Q: What does ωB97M-V//r2SCAN+rVV10 give for the reaction O-SiPh(OMe)2* + H2O → O-SiPh(OH)(OMe)* + MeOH (co-reactant's ligand exchange; following O-H* + SiPh(OMe)3 → O-SiPh(OMe)2* + MeOH; the grafted Si is bonded to one O of the surface) on α-cristobalite SiO₂(101) with 4.9 Q3 silanols (single Si-OH) per nm² (surface supercell of 1.63 nm²) (remark: not checked against measurements)?
A: The adsorption energy before reaction (negative if bound) is -0.75 eV, the reaction energy (from the separated reactants to the separated products) is 0.11 eV, the reaction energy (from the separated reactants to the separated products, at the best site found) is -0.03 eV, the reaction energy (from the separated reactants to the adsorbed products, before desorption) is -0.61 eV and the desorption energy of the gaseous product is 0.72 eV.

Q: What does HSE06-D3(BJ)//r2SCAN+rVV10 give for the reaction GeH4(g) + H* → GeH3* + H2(g) (exchange with a surface group; the molecule's Ge atom gives one of its own H atoms to the leaving group, and takes the surface's) at a surface Si atom on H-covered Si(001)-2×1, with one C atom just under the site (2.36 nm² cell) (remark: not checked against measurements)?
A: The adsorption energy before reaction (negative if bound) is -0.31 eV, the reaction energy (from the separated reactants to the separated products) is -0.37 eV, the reaction energy (from the separated reactants to the adsorbed products, before desorption) is -0.43 eV and the desorption energy of the gaseous product is 0.06 eV.